Relaxed structures from a DFT study of interstitial H near the interface of Al2O3 on In-terminated InAs(001)

They can include metastable forms and reference structures, such as a clean host or a free molecule. Learned potentials proposed many of the starting structures, and made any amorphous part.

A periodic cell (Al62As40H3In48O104, charge -1), relaxed in r2SCAN:
257
Lattice="12.2171 0 0 0 12.2171 0 -0.1269 -0.2775 28.9809" pbc="T T T"
In 3.333 5.485 0.06
In 2.722 0.202 0.33
In 8.961 6.099 0.543
In 6.382 8.811 0.526
In 11.896 9.213 0.616
In 6.144 3.105 0.705
In 9.565 11.778 0.782
As 1.448 4.216 1.444
As 4.538 7.345 1.656
As 1.656 10.57 1.773
As 4.416 1.538 1.873
As 10.815 1.544 1.935
As 7.491 10.678 1.92
As 10.662 7.359 1.996
O 10.755 10.54 2.112
As 7.559 4.65 2.198
In 0.12 5.827 3.215
In 3.134 8.999 3.24
In 9.376 9.293 3.295
In 12.073 11.839 3.293
In 5.953 -0.033 3.382
In 2.848 2.992 3.382
In 9.201 3.03 3.412
In 5.965 6.135 3.583
As 1.396 1.337 4.845
As 1.537 7.488 4.788
As 7.612 1.43 4.867
As 4.427 4.475 4.94
As 10.768 4.496 4.926
As 7.662 7.698 4.853
As 4.54 10.543 4.892
As 10.673 10.587 5.194
In 9.106 6.049 6.315
In -0.021 2.88 6.422
In 6.05 2.945 6.382
In 6.113 9.072 6.437
In 2.986 12.116 6.352
In 2.969 6.03 6.469
In 0.011 8.939 6.461
In 9.059 12.135 6.52
As 4.539 1.384 7.919
As 7.598 4.494 7.879
As 1.519 10.559 7.922
As 10.617 1.453 7.993
As 1.453 4.446 7.971
As 10.632 7.448 7.969
As 4.576 7.531 7.956
As 7.544 10.601 8.045
In 3.006 2.908 9.434
In 3.078 9.097 9.441
In 12.148 12.06 9.407
In 6.025 -0.08 9.544
In 9.071 2.985 9.464
In 12.093 5.89 9.507
In 6.073 5.957 9.466
In 9.109 9.012 9.459
As 1.521 7.481 10.828
As 1.436 1.388 10.961
As 7.567 1.484 11.04
As 4.552 4.38 10.985
As 7.595 7.476 11.016
As 10.639 10.557 10.957
As 10.575 4.392 11.112
As 4.501 10.619 11.071
In 0.045 9.003 12.332
In 2.968 5.947 12.376
In 9.115 -0.107 12.458
In 6.037 9.007 12.502
In 2.959 -0.03 12.558
In 12.112 2.798 12.569
In 6.02 2.92 12.646
In 9.103 5.996 12.622
As 4.388 7.495 13.907
As 10.844 7.513 13.891
As 7.506 10.665 13.928
As 1.448 4.428 13.961
As 1.41 10.572 13.965
As 10.658 1.222 14.192
As 4.462 1.391 14.219
As 7.468 4.535 14.206
In 9.215 9.154 15.141
In 8.778 2.589 15.37
In 3.178 3.28 15.521
In 0 5.937 15.507
In 2.925 9.127 15.5
In 5.718 5.987 15.628
H 8.229 7.717 15.638
In 12.001 11.657 15.709
In 5.886 11.867 15.7
O 7.203 1.318 15.998
O 4.723 10.079 16.115
O 10.997 9.889 16.261
O 4.001 4.998 16.515
O 10.851 5.106 16.704
O 6.367 7.532 16.919
O 1.371 6.684 16.991
O 3.752 7.691 17.14
O 1.169 0.052 17.22
Al 5.144 8.75 17.205
O 8.284 9.807 17.249
O 2.369 2.595 17.33
O 8.928 2.659 17.421
O 1.731 9.609 17.475
Al 3.02 6.083 17.582
O 9.729 7.717 17.582
Al 7.939 8.068 17.555
Al 9.769 5.937 17.709
Al 7.247 1.343 17.763
O 11.447 1.772 17.79
O 8.12 5.323 17.809
Al 10.732 9.176 17.843
O 5.996 0.066 17.932
Al 0.914 1.661 17.919
Al 1.324 8.053 18.122
O 8.646 0.449 18.439
Al 1.839 11.124 18.38
Al 8.654 10.941 18.52
Al 8.195 3.767 18.566
O 5.695 9.616 18.591
Al 9.968 1.74 18.703
O 6.703 2.776 18.717
O 10.414 10.645 18.792
O 2.589 4.849 18.947
O 11.988 8.438 18.907
O 3.408 11.462 18.919
Al 2.916 3.112 18.951
Al 5.085 11.224 18.983
O 2.41 7.328 19.308
O 7.553 7.701 19.288
O 5.479 5.112 19.408
O 10.012 5.868 19.448
O 1.581 2.097 19.586
Al 6.362 6.489 19.847
O 9.183 3.029 19.86
O 8.022 10.214 19.949
O 0.763 11.507 19.871
Al 5.764 3.525 20.023
O 4.209 2.613 20.073
Al 11.171 11.495 20.144
Al 6.555 9.144 20.174
O 10.59 0.919 20.299
O 0.213 6.158 20.326
O 5.252 7.802 20.323
Al 1.925 5.676 20.414
O 11.534 3.365 20.457
Al 11.115 5.011 20.496
Al 3.546 7.887 20.544
Al 11.626 7.802 20.555
Al 9.051 6.588 20.807
O 5.527 10.765 20.753
O 9.879 8.135 20.945
Al 0.818 2.772 21.025
O 7.447 6.033 21.189
O 2.954 9.396 21.226
Al 1.515 -0.082 21.406
Al 10.068 2.375 21.357
Al 8.913 9.713 21.42
O 6.67 3.554 21.544
O 3.074 6.487 21.5
O 10.591 10.516 21.511
O 3.271 0.061 21.614
O 5.898 1.053 21.648
Al 4.202 1.622 21.634
O 1.701 4.205 21.556
O 10.091 5.482 21.832
O 7.333 8.785 21.904
Al 4.067 10.629 21.908
O 0.289 8.261 21.953
O 0.804 1.378 22.092
Al 6.58 11.707 22.243
O 8.742 1.649 22.336
O 8.262 11.13 22.361
Al 1.65 9.319 22.519
O 0.826 10.915 22.459
Al 7.046 2.149 22.582
Al 7.054 5.107 22.66
O 3.786 2.688 22.915
O 10.959 2.959 22.911
O 5.246 5.13 22.974
Al 4.012 6.383 22.965
O 4.795 7.905 23.134
Al 11.4 10.756 23.089
O 5.341 10.89 23.16
Al 1.49 4.556 23.338
Al 6.507 8.151 23.349
O 0.119 5.591 23.384
Al 8.959 0.181 23.456
O 10.828 0.205 23.49
O 8.432 4.311 23.488
Al 10.436 4.937 23.54
Al 12.05 1.681 23.64
O 2.992 10.355 23.588
O 7.133 0.54 23.775
Al -0.013 7.421 23.754
Al 4.757 3.702 23.912
O 7.185 6.59 23.875
O 1.747 8.205 23.856
O 2.816 5.555 24.043
O 6.302 2.809 24.137
O 1.055 3.113 24.245
O 10.446 6.723 24.197
O 11.458 9.37 24.163
Al 4.24 11.272 24.437
O 6.579 9.067 24.938
O 4.432 0.652 25.012
O 8.924 11.336 24.974
Al 8.356 3.592 25.093
Al 2.64 9.156 25.076
O 0.603 0.882 25.228
Al 6.484 1.27 25.311
O 10.08 4.15 25.295
O 4.476 4.502 25.545
Al 7.469 10.471 25.519
Al 7.244 6.294 25.634
Al 3.37 5.928 25.738
O 0.248 7.492 25.666
O 3.55 7.73 25.762
O 4.199 10.123 25.778
O 8.191 1.974 25.854
Al 1.307 2.439 25.853
Al 10.499 6.86 25.93
Al 11.924 9.265 25.904
O 1.396 10.131 25.986
O 7.216 4.558 26.088
Al 5.19 8.418 26.153
O 6.42 11.722 26.197
O 8.716 6.95 26.295
O 11.354 10.92 26.421
Al 0.662 11.768 26.423
O 5.842 6.845 26.471
Al 4.081 1.353 26.594
O 5.611 2.21 26.64
Al 9.67 11.176 26.594
O 2.762 2.368 26.705
Al 5.646 3.983 26.761
Al 10.912 4.029 26.831
O 10.569 8.435 26.85
O 8.391 9.935 26.942
O 0.206 3.157 26.988
O 2.262 5.706 27.1
O 11.375 5.715 27.07
Al 5.107 10.951 27.116
Al 0.715 6.649 27.197
Al 8.879 8.329 27.403
Al 8.715 1.802 27.606
O 4.042 -0.048 27.723
O 5.532 9.365 27.697
O 9.445 0.2 27.757
O 10.08 2.892 27.879
O 0.965 0.363 27.989
H 8.969 5.022 28.026
O 5.019 4.275 28.378
O 0.826 7.829 28.409
O 7.467 1.839 28.748
H 10.431 10.065 28.678
In 11.991 2.104 28.805
O 8.086 7.763 28.849

A periodic cell (Al62As40H3In48O104, charge +1), relaxed in r2SCAN:
257
Lattice="12.2171 0 0 0 12.2171 0 -0.1269 -0.2775 28.9809" pbc="T T T"
In 2.66 0.144 0.343
In 6.205 2.781 0.441
In 8.933 6.07 0.529
In 6.22 8.689 0.488
In 11.858 9.154 0.557
In 9.017 11.842 0.637
As 1.421 4.226 1.481
As 4.388 7.261 1.64
As 10.722 1.271 1.803
As 4.427 1.427 1.833
As 1.444 10.572 1.826
As 7.535 4.422 1.988
As 10.609 7.398 2.027
As 7.342 10.489 2.034
In 2.987 8.922 3.228
In 9.175 2.854 3.32
In 2.898 2.964 3.332
In 0.039 5.818 3.271
In 5.914 5.926 3.394
In 9.037 8.971 3.44
In 5.886 12.106 3.469
In 12.186 12.052 3.451
As 1.49 7.412 4.815
As 1.475 1.394 4.915
As 7.567 1.375 4.856
As 4.423 4.41 4.927
As 10.686 4.372 4.851
As 7.484 7.44 4.9
As 4.425 10.447 4.876
As 10.604 10.51 4.908
In 9.088 5.907 6.346
In 6.025 2.881 6.402
In 12.14 8.926 6.373
In 6.016 8.995 6.436
In 2.961 12.025 6.417
In 9.057 12.043 6.42
In 12.14 2.871 6.452
In 2.959 5.963 6.476
As 4.513 1.33 7.925
As 10.579 1.36 7.941
As 7.559 4.417 7.907
As 10.595 7.416 7.91
As 1.422 10.495 7.901
As 1.429 4.407 7.97
As 4.53 7.464 7.975
As 7.535 10.529 7.96
In 9.073 8.96 9.446
In 3.017 9.051 9.439
In 12.111 12.024 9.429
In 2.978 2.862 9.453
In 9.059 2.901 9.466
In 6.054 5.912 9.501
In 12.075 5.884 9.497
In 6.034 12.071 9.519
As 1.494 7.444 10.846
As 10.602 10.507 10.949
As 1.411 1.348 10.964
As 7.549 1.423 11.034
As 4.526 4.339 10.993
As 7.576 7.445 11.02
As 4.48 10.577 11.034
As 10.562 4.357 11.076
In 2.964 5.924 12.405
In 0.024 8.98 12.351
In 6.017 8.988 12.512
In 9.104 12.071 12.476
In 2.96 -0.062 12.558
In 12.102 2.787 12.576
In 9.102 5.962 12.62
In 6.014 2.882 12.654
As 4.393 7.473 13.931
As 10.829 7.484 13.9
As 7.487 10.645 13.939
As 1.444 4.405 13.974
As 1.411 10.547 13.963
As 10.652 1.204 14.187
As 4.455 1.367 14.223
As 7.468 4.508 14.197
In 9.203 9.137 15.156
In 8.787 2.58 15.387
In 3.19 3.271 15.538
In 0.009 5.93 15.524
In 2.938 9.126 15.521
H 8.215 7.705 15.638
In 5.758 5.984 15.662
In 12.016 11.658 15.717
In 5.893 11.87 15.729
O 7.205 1.324 16.016
O 4.737 10.076 16.132
O 10.994 9.893 16.248
O 4.017 5 16.512
O 10.882 5.105 16.741
O 1.39 6.703 16.986
O 6.381 7.535 16.956
O 1.192 0.078 17.209
O 3.767 7.697 17.169
Al 5.159 8.757 17.236
O 8.303 9.805 17.276
O 2.39 2.614 17.358
O 8.936 2.67 17.436
O 1.739 9.628 17.464
Al 3.033 6.087 17.571
O 9.738 7.722 17.584
Al 7.95 8.067 17.6
Al 9.783 5.944 17.721
Al 7.255 1.36 17.785
O 11.46 1.778 17.82
O 8.133 5.332 17.787
Al 10.726 9.197 17.84
O 6.003 0.081 17.946
Al 0.93 1.678 17.942
Al 1.327 8.074 18.12
Al 1.855 11.145 18.371
O 8.651 0.466 18.464
Al 8.664 10.958 18.536
Al 8.206 3.788 18.575
O 5.718 9.63 18.617
Al 9.976 1.761 18.729
O 6.716 2.794 18.745
O 10.43 10.675 18.785
O 11.99 8.463 18.898
O 3.421 11.464 18.928
Al 2.94 3.144 18.976
O 2.611 4.885 18.959
Al 5.099 11.239 19
O 2.39 7.374 19.336
O 7.581 7.702 19.339
O 5.515 5.134 19.445
O 9.988 5.884 19.468
O 1.599 2.132 19.615
O 9.184 3.051 19.882
Al 6.362 6.52 19.909
O 0.78 11.563 19.855
O 8.041 10.231 19.971
O 4.235 2.648 20.102
Al 5.798 3.55 20.064
Al 11.189 11.534 20.13
Al 6.571 9.175 20.213
O 10.599 0.95 20.326
O 0.204 6.185 20.334
Al 1.928 5.732 20.413
O 5.261 7.841 20.357
O 11.533 3.4 20.489
Al 11.1 5.043 20.521
Al 3.549 7.933 20.547
Al 11.637 7.836 20.55
Al 9.042 6.64 20.818
O 5.553 10.806 20.775
Al 0.829 2.827 21.042
O 9.899 8.173 20.961
O 2.981 9.441 21.243
O 7.444 6.096 21.265
Al 1.541 -0.005 21.381
Al 10.075 2.402 21.388
Al 8.939 9.748 21.443
O 3.093 6.526 21.505
O 10.615 10.564 21.506
O 3.298 0.117 21.614
O 6.682 3.594 21.605
O 1.702 4.267 21.574
O 5.937 1.1 21.716
Al 4.236 1.666 21.657
O 10.081 5.524 21.859
O 0.315 8.296 21.945
O 7.352 8.824 21.949
Al 4.087 10.683 21.925
O 0.825 1.438 22.12
Al 6.618 11.744 22.26
O 8.771 1.669 22.402
O 0.863 10.982 22.43
O 8.294 11.172 22.378
Al 1.657 9.375 22.508
Al 7.087 2.195 22.639
Al 7.075 5.165 22.725
O 3.813 2.72 22.945
O 10.969 3.021 22.949
O 5.273 5.182 23.026
Al 4.034 6.43 22.964
Al 11.439 10.838 23.056
O 4.822 7.941 23.171
O 5.362 10.967 23.183
Al 1.481 4.644 23.342
O 0.107 5.676 23.417
Al 6.535 8.18 23.399
Al 8.992 0.167 23.526
O 10.857 0.253 23.541
O 8.433 4.337 23.531
Al 10.426 4.992 23.571
O 3.024 10.436 23.586
Al 12.073 1.757 23.663
Al -0.023 7.5 23.733
O 7.185 0.545 23.865
Al 4.773 3.744 23.929
O 1.769 8.274 23.864
O 2.828 5.615 24.045
O 7.223 6.638 23.997
O 11.546 9.449 24.109
O 6.313 2.837 24.223
O 10.403 6.791 24.216
O 1.066 3.22 24.28
Al 4.26 11.371 24.444
O 6.554 9.102 24.983
Al 2.723 9.22 25.033
O 8.988 11.172 25.007
O 4.477 0.749 25.075
Al 8.345 3.643 25.137
O 0.653 1.004 25.26
Al 6.463 1.288 25.355
O 10.062 4.18 25.352
O 4.476 4.541 25.572
Al 7.443 10.515 25.557
Al 3.375 5.985 25.723
O 0.216 7.594 25.667
Al 7.315 6.403 25.776
O 3.579 7.778 25.767
Al 12.063 9.386 25.817
O 4.228 10.194 25.764
O 8.172 2.011 25.903
Al 1.304 2.582 25.896
Al 10.445 7.059 25.925
O 1.506 10.226 25.956
O 7.249 4.627 26.176
Al 5.209 8.454 26.182
O 6.413 11.783 26.254
O 11.484 11.02 26.425
Al 0.769 11.862 26.394
O 8.753 7.072 26.54
O 5.862 6.892 26.59
O 10.446 8.798 26.553
Al 9.794 10.653 26.578
Al 4.072 1.429 26.656
O 5.653 2.253 26.806
O 2.761 2.461 26.769
Al 5.654 4.074 26.783
Al 10.861 4.131 26.902
O 0.208 3.309 27.052
O 2.246 5.745 27.073
O 11.328 5.853 27.065
Al 0.704 6.692 27.141
O 8.176 9.954 27.057
Al 5.079 10.993 27.132
O 9.65 0.082 27.547
Al 8.794 1.713 27.531
O 3.997 -0.009 27.74
H 10.605 0.196 27.664
Al 8.927 8.512 27.738
O 5.417 9.404 27.756
O 10.115 2.804 27.888
O 0.966 0.43 28.005
H 9.221 4.965 28.064
O 0.793 7.9 28.332
O 5.034 4.247 28.422
O 7.668 1.267 28.786
O 9.959 9.798 28.786
In 12.088 2.208 28.875
In 3.175 5.116 28.965
O 7.958 7.67 28.972

A periodic cell (Al62As40H3In48O104, net moment 1 μB), relaxed in r2SCAN:
257
Lattice="12.2171 0 0 0 12.2171 0 -0.1269 -0.2775 28.9809" pbc="T T T"
O 10.689 10.755 0.03
In 3.384 5.578 0.087
In 2.646 0.199 0.39
In 6.415 8.831 0.455
In 6.185 3.028 0.645
In 12.001 9.106 0.633
In 9.07 0.189 0.653
In 9.128 6.208 0.709
As 1.485 4.455 1.57
As 4.539 7.484 1.689
As 10.809 1.709 1.848
As 4.449 1.529 1.889
As 1.502 10.647 1.925
As 7.52 10.743 1.912
As 7.561 4.682 2.119
As 10.609 7.676 2.249
In 0.149 6.078 3.348
In 3.113 9.118 3.334
In -0.014 0.061 3.404
In 6.016 0.057 3.45
In 2.969 3.14 3.36
In 9.232 3.156 3.458
In 5.971 6.177 3.528
In 9.071 9.327 3.55
As 1.515 1.584 4.939
As 7.631 1.583 4.918
As 1.581 7.651 4.935
As 4.554 10.68 4.944
As 4.472 4.6 4.998
As 10.774 4.66 4.964
As 7.563 7.715 4.99
As 10.681 10.799 5.006
In 3.038 0.045 6.452
In 9.123 0.087 6.516
In 0.006 3.09 6.5
In 6.089 3.092 6.47
In 9.172 6.187 6.45
In -0.013 9.172 6.453
In 6.088 9.226 6.538
In 3.032 6.161 6.558
As 4.568 1.56 8.021
As 10.664 1.605 8.022
As 7.619 4.664 7.972
As 10.663 7.684 8.049
As 1.515 10.721 7.966
As 1.488 4.631 8.059
As 4.607 7.672 8.053
As 7.611 10.759 8.055
In -0.025 0.025 9.48
In 9.147 3.17 9.516
In 3.074 9.238 9.501
In 6.083 0.05 9.597
In 3.058 3.128 9.55
In 12.153 6.114 9.609
In 6.139 6.157 9.598
In 9.111 9.211 9.593
As 1.486 1.569 11.013
As 7.622 1.657 11.04
As 1.579 7.67 10.982
As 4.56 4.656 11.115
As 4.545 10.729 11.119
As 10.681 10.768 11.051
As 10.626 4.588 11.179
As 7.6 7.697 11.183
In 9.21 0.187 12.54
In 0.126 9.26 12.456
In 2.988 0.082 12.561
In 12.14 2.937 12.634
In 6.115 3.143 12.62
In 3.026 6.215 12.65
In 9.187 6.232 12.741
In 5.926 9.106 12.738
As 7.603 10.838 13.883
As 10.993 7.691 13.986
As 4.534 1.585 14.128
As 1.524 4.483 14.056
As 1.347 10.934 14.095
As 7.603 4.635 14.202
As 10.718 1.443 14.344
As 4.469 7.577 14.371
H 8.078 7.82 15.042
In 9.167 9.212 15.182
In 6.312 0.213 15.431
In 0.018 5.968 15.54
In 2.869 9.421 15.496
In 3.221 3.259 15.613
In 9.129 3.07 15.684
In 11.917 11.857 16.052
O 7.489 1.748 16.216
In 6.199 5.579 16.243
O 11.047 9.932 16.285
O 10.563 5.251 16.463
O 4.177 4.848 16.63
O 4.554 10.039 16.656
O 6.59 7.543 16.863
O 1.484 6.536 17.039
Al 5.126 8.428 17.229
O 8.416 9.971 17.213
O 1.628 -0.104 17.264
O 2.435 2.575 17.449
O 7.893 5.079 17.497
Al 9.445 5.984 17.538
O 1.792 9.418 17.499
O 5.993 0.091 17.647
O 9.468 7.757 17.612
O 11.675 1.242 17.719
O 9.5 2.954 17.733
Al 3.106 5.856 17.665
O 3.95 7.356 17.837
Al 10.641 9.159 17.815
Al 7.273 1.337 17.913
Al 7.75 8.441 17.921
Al 1.172 1.422 18.005
Al 1.247 7.899 18.149
Al 5.123 10.893 18.193
Al 2.011 10.887 18.449
O 6.081 9.382 18.468
O 8.654 0.525 18.589
Al 8.766 11.036 18.574
O 6.905 2.807 18.832
Al 8.401 3.845 18.788
O 11.851 8.296 18.821
O 10.501 10.661 18.778
Al 10.484 1.984 18.857
Al 2.828 3.094 19.129
O 2.518 4.827 19.06
O 3.637 10.93 19.158
O 5.459 5.11 19.323
O 9.49 5.471 19.31
O 7.525 7.482 19.454
O 1.99 7.352 19.617
O 1.596 1.916 19.696
O 11.654 3.296 19.674
O 8.197 9.928 19.814
O 0.862 11.408 19.789
Al 5.748 3.529 19.963
Al 6.151 6.486 20.025
O 4.239 2.593 20.066
O 9.277 3.074 20.232
Al 11.284 11.378 20.158
O 12.059 5.955 20.296
Al 6.562 9.146 20.282
O 10.711 0.842 20.352
Al 10.743 4.66 20.363
O 5.142 7.887 20.413
Al 1.657 5.654 20.461
Al 11.604 7.687 20.549
Al 3.391 7.828 20.589
O 5.835 10.781 20.576
Al 8.815 6.558 20.723
O 9.856 7.973 20.909
Al 0.472 2.666 21.007
Al 4.133 10.777 21.096
Al 1.561 -0.068 21.31
O 7.258 5.996 21.325
O 2.965 9.403 21.275
O 3.29 0.124 21.383
Al 8.947 9.608 21.406
Al 9.832 1.972 21.507
O 6.5 3.567 21.52
O 1.414 4.125 21.509
O 3.022 6.349 21.515
O 10.601 10.399 21.489
Al 4.208 1.653 21.672
O 5.902 1.052 21.841
O 9.888 5.368 21.794
O 0.311 8.215 21.925
O 7.354 8.712 21.944
O 0.915 1.308 22.099
O 8.245 11.084 22.227
O 11.198 2.746 22.325
O 0.782 10.913 22.285
Al 6.47 11.589 22.251
O 8.559 1.473 22.594
Al 1.699 9.369 22.584
Al 6.98 2.352 22.7
Al 6.888 5.036 22.758
O 4.949 10.813 22.786
O 3.502 2.701 22.869
Al 3.899 6.3 23.024
Al 11.425 10.735 23.044
O 5.124 5.024 23.106
Al 1.391 4.428 23.289
O 0.116 5.631 23.349
O 4.812 7.73 23.285
O 10.773 0.174 23.398
Al 10.565 5.302 23.431
Al 6.519 8.05 23.397
Al 8.836 -0.043 23.541
Al 12.094 1.524 23.528
O 7.882 3.808 23.561
Al 0.073 7.502 23.705
O 1.822 8.064 23.81
Al 4.533 3.575 23.95
O 7.237 6.468 23.926
O 2.577 10.357 23.87
O 6.933 -0.18 24.034
O 5.854 2.407 24.124
O 2.697 5.4 24.068
O 10.473 6.949 24.118
O 11.629 9.39 24.151
Al 4.069 11.11 24.24
O 0.792 3.06 24.269
O 10.11 4.236 24.833
O 6.594 9.062 24.902
O 9.034 11.159 24.991
O 4.324 0.405 25.088
O 0.611 0.719 25.137
Al 2.574 9.04 25.15
Al 8.405 3.467 25.242
Al 6.208 1.025 25.279
Al 7.375 10.593 25.412
O 7.902 1.737 25.611
O 4.343 4.387 25.6
Al 3.254 5.81 25.746
Al 7.228 6.169 25.682
O 0.252 7.476 25.684
O 4.233 9.977 25.66
Al 1.12 2.298 25.833
O 3.497 7.592 25.833
Al 10.514 6.882 25.873
Al 11.919 9.227 25.93
O 7.105 4.435 26.096
Al 5.166 8.354 26.096
O 1.379 9.946 26.199
O 8.754 6.796 26.299
O 11.344 10.862 26.404
Al 0.683 11.637 26.379
O 6.38 11.68 26.434
Al 10.815 3.973 26.495
O 5.903 6.847 26.512
Al 3.913 1.213 26.621
O 5.457 2.07 26.736
O 2.585 2.252 26.681
Al 9.656 11.035 26.662
Al 5.541 3.85 26.752
O 11.371 5.597 26.836
O 10.532 8.41 26.868
O 8.301 9.885 26.943
O -0.103 2.893 26.967
O 9.336 3.21 26.957
O 2.188 5.567 27.13
Al 4.978 10.853 27.07
Al 0.673 6.526 27.171
Al 8.49 1.716 27.299
Al 8.798 8.266 27.324
O 9.434 0.275 27.579
O 3.875 -0.194 27.738
O 5.393 9.281 27.706
O 0.923 0.179 27.952
O 5.004 4.222 28.398
O 0.759 7.542 28.525
H 9.932 4.929 28.666
H 11.238 11.112 28.721
O 7.601 1.632 28.807
O 8.1 7.686 28.819
In 0.343 2.104 28.931
